First-principles data

CaPtGa2 (Cmcm)
functional: r²SCAN
number of 5d electrons per platinum atom in filled states: 9.0
centre of gravity of the occupied Pt 5d states with respect to the Fermi energy: -3.67 eV
number of 4s electrons per gallium atom in filled states: 1.3
centre of gravity of the occupied Ga 4s states with respect to the Fermi energy: -6.43 eV
number of 4p electrons per gallium atom in filled states: 2.4
centre of gravity of the occupied Ga 4p states with respect to the Fermi energy: -3.04 eV

La2W2N5 (P4/mmm)
functional: r²SCAN
number of 2p electrons per nitrogen atom in filled states: 4.0
centre of gravity of the occupied N 2p states with respect to the Fermi energy: -4.30 eV